Simulation summary

Crystal & Symmetry & Case & Method & Remark & Result \\
\hline
diamond-cubic Ge & - & substitutional Ga impurity (Ga_Ge), ground-state configuration in each charge state & HSE06 hybrid DFT & - & V_rel (q = -1, E_F = VBM) 1.2 Å3; relaxation volume for q = -1, E_F at the CBM -6.9 Å3; sensitivity of the defect formation energy to biaxial tensile strain in the (001) plane, charge state -1, electron chemical potential at the VBM -7 meV/%; dE^f/dε under [110] uniaxial tension, charge state -1, E_F = E_V -3 meV/% \\
β-Si₃N₄ & - & H–C complex (Hᵢ–C_Si), ground-state configuration in each charge state & HSE06 hybrid DFT & not checked against measurements & V_rel (q = -1, E_F = VBM) -3.1 Å3; relaxation volume for q = -1, E_F at the CBM -5.3 Å3; sensitivity of the defect formation energy to biaxial tensile strain in the (001) plane, charge state -1, electron chemical potential at the VBM -65 meV/%; dE_f/dε for uniaxial stress ∥ [100] (ε > 0 in tension, q = -1, E_F = E_VBM, min. over orientations) -78 meV/%; upper limit over orientations of the formation energy vs. tensile strain slope, uniaxial stress along [100], charge -1, Fermi energy at the valence band edge 44 meV/% \\
wurtzite BeO & P63mc & vacancy of O next to a vacancy of O, in its lowest form at each charge & r2SCAN meta-GGA & not checked against measurements & V_rel (q = +2, E_F = VBM) 3.4 Å3; relaxation volume for q = +2, E_F at the CBM 19.3 Å3; sensitivity of the defect formation energy to biaxial tensile strain in the (001) plane, charge state +2, electron chemical potential at the VBM 15 meV/%; dE_f/dε for uniaxial stress ∥ [100] (ε > 0 in tension, q = +2, E_F = E_VBM, min. over orientations) -1 meV/%; upper limit over orientations of the formation energy vs. tensile strain slope, uniaxial stress along [100], charge +2, Fermi energy at the valence band edge 9 meV/% \\
Ru & P6₃/mmc & substitutional Pt impurity (Pt_Ru) & r2SCAN meta-GGA & - & relaxation volume in a 216-site supercell 1.7 Å3; shortest defect–Ru distance 2.67 Å; QTAIM charge of the Pt defect atom -0.57 e \\
wurtzite GaN & P63mc & P on N's site next to interstitial F, in its lowest form at each charge & r2SCAN meta-GGA & not checked against measurements & V_rel (q = +1, E_F = VBM) 22.2 Å3; relaxation volume for q = +1, E_F at the CBM 27.9 Å3; sensitivity of the defect formation energy to biaxial tensile strain in the (001) plane, charge state +1, electron chemical potential at the VBM -391 meV/%; dE_f/dε for uniaxial stress ∥ [100] (ε > 0 in tension, q = +1, E_F = E_VBM, min. over orientations) -164 meV/%; upper limit over orientations of the formation energy vs. tensile strain slope, uniaxial stress along [100], charge +1, Fermi energy at the valence band edge -116 meV/% \\
wurtzite AlN & P6₃mc & vacancy–Ga complex (V_Al–Ga_Al), in the lowest-energy configuration along its migration path & HSE06 hybrid DFT & a rival form or path lies close; not checked against measurements & V_rel (q = -3, E_F = VBM) 9.2 Å3; relaxation volume for q = -3, E_F at the CBM -11.8 Å3 \\
RhSi & Pnma & N trapped at a vacancy of Si, N next to 2 Si and 3 Rh & r2SCAN meta-GGA & rough, from a coarse k-mesh & relaxation volume ΔV_rel -1.6 Å3 \\
Mo & Im3̄m & substitutional Ta impurity (Ta_Mo) & r2SCAN meta-GGA & the same calculation in PBEsol missed its lab check & relaxation volume ΔV_rel 2.0 Å3; formation energy sensitivity to equibiaxial tensile strain in the (110) plane, ∂E_form/∂ε -38 meV/%; strain coefficient of the formation energy for uniaxial stress along [100], tension positive -18 meV/% \\